formula & case & functional & remark & IR intensity per cell from the dynamic dipole normal to the surface [km/mol] \\
\hline
Ru(0001) with a (2×2) O adlayer at quarter-monolayer coverage in hcp hollows & band of the skeletal bend at N bonded to two C and two Ru (mixed with the antisymmetric Ru-N stretch of N bonded to two C and two Ru; the 2nd highest in wavenumber of 3 such; one mode per cell) at the reacting site after the step Ti(NMe2)4 → Ti(NMe2)3* + NMe2*, 1.0 nm² per periodic cell & DFT (PBEsol) & not checked against measurements; the product may have lower forms & 0.0 \\